DFT results

[a mean-field microkinetic model on r²SCAN+rVV10//rev-vdW-DF2 (worse than guessing on published processes)] Mo thermal ALD on Mo(110) with MoI₄ as the precursor and HCHO as the co-reactant, doses: 10 Pa for 2 s then 100 Pa for 10 s, with 5 s purges (remark: this model missed its lab check; saturation is unsure, as dense layers rebuild the surface; no growth of Mo, with solid C favoured; that may be false, as this functional puts deposition too far uphill; a gap in growth may be false, as a full layer can jam in the model): net growth per cycle of molybdenum at a deposition temperature of 100 °C = 0.00 atoms/nm², net growth per cycle of molybdenum at a deposition temperature of 200 °C = 0.00 atoms/nm², net growth per cycle of molybdenum at a deposition temperature of 300 °C = 0.00 atoms/nm², net growth per cycle of molybdenum at a deposition temperature of 400 °C = 0.00 atoms/nm²
[a mean-field microkinetic model on rev-vdW-DF2 (worse than guessing on published processes)] thermal ALD of Mo3Si on Si-terminated Mo3Si(110) from MoI4, then SiH3N(CH3)2, doses: 10 Pa for 2 s then 100 Pa for 10 s, with 5 s purges (remark: this model missed its lab check; growth from the precursor alone may be false; some by-products' volatility is assumed; saturation is unsure, as dense layers rebuild the surface; by-products leave only because the model's crowding weakens their binding; unlimited, CVD-like growth from an endless supply of gas, off the film's composition, with solid C favoured): net growth per cycle of molybdenum at a deposition temperature of 300 °C = 250 atoms/nm², net growth per cycle of silicon at a deposition temperature of 300 °C = 500 atoms/nm², net growth per cycle of molybdenum at a deposition temperature of 400 °C = 4700 atoms/nm², net growth per cycle of silicon at a deposition temperature of 400 °C = 9400 atoms/nm²
[a mean-field microkinetic model on RPBE//rev-vdW-DF2 (worse than guessing on published processes)] MoI₄/Si₂H₆ thermal ALD of MoSi₂ (MoI₄ dosed first) on Si-terminated t-MoSi₂(112) (t = tetragonal), doses: 10 Pa for 2 s then 100 Pa for 10 s, with 5 s purges (remark: this model missed its lab check; growth from the precursor alone may be false; some by-products' volatility is assumed; saturation is unsure, as dense layers rebuild the surface; unlimited, CVD-like growth from an endless supply of gas, off the film's composition; not yet steady): net growth per cycle of molybdenum at a deposition temperature of 300 °C = 0.33 atoms/nm², net growth per cycle of silicon at a deposition temperature of 300 °C = 0.035 atoms/nm²